Computed values

orthorhombic Ni2H (Pnnm, #58)
functional: r²SCAN
ratio of the second-greatest to the greatest of the three principal plasma energies: 0.92
share of sunlight that a flat surface absorbs: 33 %
transmittance of daylight through a film 10 nm thick: 27 %
plasmonic quality −ε1/ε2 at 633 nm: 0.50
reflectance at 633 nm: 62 %
contrast of the reflectance between polarisations at 633 nm: 1 points

tetragonal Si3C (P-4m2, #115)
functional: r2SCAN+rVV10
ratio of the second-greatest to the greatest of the three principal plasma energies: 1
share of sunlight that a flat surface absorbs: 70 %
transmittance of daylight through a film 10 nm thick: 63 %
plasmonic quality −ε1/ε2 at 1064 nm: 0.00
reflectance at 1064 nm: 27 %
contrast of the reflectance between polarisations at 1064 nm: 3 points

D011 NiAl3
functional: r²SCAN
ratio of the second-greatest to the greatest of the three principal plasma energies: 0.88
share of sunlight that a flat surface absorbs: 36 %
transmittance of daylight through a film 10 nm thick: 16 %
plasmonic quality −ε1/ε2 at 350 nm: 0.55
reflectance at 350 nm: 63 %
contrast of the reflectance between polarisations at 350 nm: 3 points

hexagonal Ba10Ge7O3 (P-6m2, #187)
functional: r²SCAN
ratio of the second-greatest to the greatest of the three principal plasma energies: 0.28
share of sunlight that a flat surface absorbs: 66 %
transmittance of daylight through a film 10 nm thick: 46 %
plasmonic quality −ε1/ε2 at 633 nm: 0.00
reflectance at 633 nm: 29 %
contrast of the reflectance between polarisations at 633 nm: 10 points

hexagonal AgAl (P-6m2, #187)
functional: r²SCAN
ratio of the second-greatest to the greatest of the three principal plasma energies: 0.97
share of sunlight that a flat surface absorbs: 28 %
plasmonic quality −ε1/ε2 at 1064 nm: 0.22
reflectance at 1064 nm: 69 %
contrast of the reflectance between polarisations at 1064 nm: 12 points

La3BiO4 (P4/mmm)
functional: r²SCAN
ratio of the second-greatest to the greatest of the three principal plasma energies: 0.71
share of sunlight that a flat surface absorbs: 61 %
transmittance of daylight through a film 10 nm thick: 91 %
plasmonic quality −ε1/ε2 at 633 nm: 0.00
reflectance at 633 nm: 36 %
mean ε2 of the transitions between bands from 800 to 2500 nm: 6.4

orthorhombic Cu2Ge3As2Te2 (Imm2, #44)
functional: r2SCAN+rVV10
ratio of the second-greatest to the greatest of the three principal plasma energies: 0.61
share of sunlight that a flat surface absorbs: 59 %
transmittance of daylight through a film 10 nm thick: 36 %
plasmonic quality −ε1/ε2 at 1064 nm: 0.00
reflectance at 1064 nm: 43 %
contrast of the reflectance between polarisations at 1064 nm: 7 points

tetragonal RbO2 (I4/mmm, #139)
functional: r2SCAN+rVV10
ratio of the second-greatest to the greatest of the three principal plasma energies: 0.80
share of sunlight that a flat surface absorbs: 95 %
transmittance of daylight through a film 10 nm thick: 99 %
plasmonic quality −ε1/ε2 at 633 nm: 0.00
reflectance at 633 nm: 4 %

Rh3Ga3Ge4 (Im-3m)
functional: r²SCAN
ratio of the second-greatest to the greatest of the three principal plasma energies: 1
share of sunlight that a flat surface absorbs: 45 %
transmittance of daylight through a film 10 nm thick: 31 %
plasmonic quality −ε1/ε2 at 633 nm: 0.00
reflectance at 633 nm: 46 %
contrast of the reflectance between polarisations at 633 nm: 0 points

L12 Ni3Cu
functional: r²SCAN
ratio of the second-greatest to the greatest of the three principal plasma energies: 1
share of sunlight that a flat surface absorbs: 28 %
transmittance of daylight through a film 200 nm thick: 0.00 %
plasmonic quality −ε1/ε2 at 555 nm: 0.67
reflectance at 555 nm: 64 %
contrast of the reflectance between polarisations at 555 nm: 0 points

IrTe2 (Pnnm)
functional: r²SCAN
ratio of the second-greatest to the greatest of the three principal plasma energies: 0.94
share of sunlight that a flat surface absorbs: 54 %
plasmonic quality −ε1/ε2 at 1550 nm: 0.34
reflectance at 1550 nm: 65 %
contrast of the reflectance between polarisations at 1550 nm: 20 points

orthorhombic CaSn2S4 (Cmmm, #65)
functional: r2SCAN+rVV10
ratio of the second-greatest to the greatest of the three principal plasma energies: 0.67
share of sunlight that a flat surface absorbs: 58 %
transmittance of daylight through a film 10 nm thick: 66 %
plasmonic quality −ε1/ε2 at 633 nm: 0.00
reflectance at 633 nm: 29 %
contrast of the reflectance between polarisations at 633 nm: 20 points